| compound | symmetry | theory | remark | bulk over shear modulus | longitudinal sound speed [km/s] | transverse sound speed [km/s] | mean sound speed [km/s] | Debye temperature [K] | minimum lattice thermal conductivity [W/(m K)] |
|---|---|---|---|---|---|---|---|---|---|
| Y3Rh2IrIn3 | P-62m | r2SCAN meta-GGA | metallic, and in good metals electrons carry most of the heat | 3.29 | 4.20 | 1.95 | 2.20 | 237 | 0.59 |